Simulation summary

According to transition-state theory on r2SCAN+rVV10, the reaction O-H* + MoO2Cl2 → O-MoO2Cl* + HCl at a full inhibitor layer of pinacolborane (bound by HBpin + H* → BC6H12O2* + H2; 2.7 per nm²) on a-Al2O3 with an OH site density of 7.2 sites/nm² (1.11 nm² surface unit cell, gas-phase pressure of 10 Pa) (remark: not checked against measurements; from a constrained structure, not a true saddle; one patch of a glass that a learned potential made; the slab has a lower form; with estimated vibrations) has a log10 of the net rate per site in s⁻¹, ignoring competing reactions (250 °C) of -4.2, a log10 of the net rate per site in s⁻¹, ignoring competing reactions (400 °C) of -3.5 and a log10 of the net rate per site in s⁻¹, ignoring competing reactions (550 °C) of -3.0.

At the transition-state theory on optB88-vdW//r2SCAN+rVV10 level, (cyclopentadienyl)tris(dimethylamido)zirconium adsorbed on a full inhibitor layer of (dimethylamino)trimethylsilane (bound by SiMe3(NMe2) → SiC5H14N* + ½ H2; 2.0 per nm²), less one molecule per cell, on bare W(110) surface (1.48 nm² surface unit cell, gas-phase pressure of 10 Pa) (remark: not checked against measurements; with estimated vibrations) shows a log10 of the equilibrium fractional coverage by the intact molecule, ignoring reactions (250 °C) of -2.0.

At the transition-state theory on rev-vdW-DF2//r2SCAN+rVV10 level, the reaction O-H* + Hf(NMe2)4 → O-Hf(NMe2)3* + HNMe2 (Hf(NMe2)4 = tetrakis(dimethylamido)hafnium) at a full inhibitor layer of (dimethylamino)trimethylsilane (bound by SiMe3(NMe2) + H* → SiC3H9* + C2H7N; 2.3 per nm²) on rutile SnO2(110), hydroxylated (terminal OH: 4.7 nm⁻², bridging OH: 4.7 nm⁻²) (1.29 nm² surface unit cell, gas-phase pressure of 10 Pa) (remark: not checked against measurements; from a constrained structure, not a true saddle; may be too low, as electrons probably enter the slab's coarsely sampled conduction band; sensitive to the slab's thickness; with estimated vibrations) shows a log10 of the rate constant of the reaction from the adsorbed state in s⁻¹ (250 °C) of -15.3.

At the transition-state theory on r2SCAN+rVV10 level, the reaction HfCl4 → HfCl3* + Cl* at a full inhibitor layer of aniline (bound by aniline → C6H6N* + ½ H2; 4.0 per nm²), less one molecule per cell, on (2×2)-O/Ru(0001) with 1/4 ML of O at hcp sites (1.76 nm² surface unit cell, gas-phase pressure of 10 Pa) (remark: not checked against measurements; from a constrained structure, not a true saddle; with estimated vibrations) shows a log10 of the net rate per site in s⁻¹, ignoring competing reactions (150 °C) of 4.1, a log10 of the net rate per site in s⁻¹, ignoring competing reactions (250 °C) of 4.0 and a log10 of the net rate per site in s⁻¹, ignoring competing reactions (350 °C) of 3.8.

At the optB88-vdW//r2SCAN+rVV10 level, the reaction HfCp2Me2 → Hf(C5H5)2Me* + Me* (HfCp2Me2 = bis(cyclopentadienyl)dimethylhafnium) on wurtzite CoO(0001) with 5.7 bridging OH per nm² (a model of cobalt's native oxide) (1.40 nm² cell) (remark: not checked against measurements; this method nearly closes the oxide's gap) shows a reaction energy (from the separated reactants to the adsorbed products, with the surface annealed) of -1.69 eV.

According to transition-state theory on rev-vdW-DF2//r2SCAN+rVV10, H2O adsorbed on a full inhibitor layer of ethanol (bound by EtOH + OH* → C2H5O* + H2O; 4.5 per nm²) on hydroxylated m-ZrO2(-111) surface (4.5 bridging OH/nm²) (1.33 nm² supercell) (remark: r2SCAN+rVV10 missed its lab check on layers' densities and losses) has a Arrhenius activation energy of molecular desorption (250 °C) of 1.02 eV, a log10 of the rate constant of molecular desorption in s⁻¹ (150 °C) of 4.8, a log10 of the rate constant of molecular desorption in s⁻¹ (250 °C) of 7.1, a log10 of the rate constant of molecular desorption in s⁻¹ (350 °C) of 8.7 and a log10 of the rate constant of molecular desorption in s⁻¹ (450 °C) of 9.8.

At the r2SCAN+rVV10 level, the reaction MoF6 → MoF4* + F* + F* at a full inhibitor layer of trimethoxy(propyl)silane (bound by Si(nPr)(OMe)3 → SiC5H13O2* + CH2O* + ½ H2; 2.0 per nm²) on bare Mo(110) surface (1.54 nm² supercell) (remark: not checked against measurements; the inhibitors move aside, over an unknown barrier; the top may be a constrained point on the way into the layer) shows a transition-state energy (relative to the separated reactants) of -1.88 eV.

At the transition-state theory on optB88-vdW//r2SCAN+rVV10 level, tetrakis(ethylmethylamido)hafnium adsorbed on HfO2 (amorphous, 6.7 surface F per nm²) (1.19 nm² supercell) (remark: not checked against measurements; crowded by its periodic images; one patch of a glass that a learned potential made; the slab has a lower form) shows a Arrhenius activation energy of molecular desorption (250 °C) of 2.59 eV, a log10 of the rate constant of molecular desorption in s⁻¹ (150 °C) of -7.4, a log10 of the rate constant of molecular desorption in s⁻¹ (250 °C) of -1.5, a log10 of the rate constant of molecular desorption in s⁻¹ (350 °C) of 2.5 and a log10 of the rate constant of molecular desorption in s⁻¹ (450 °C) of 5.3.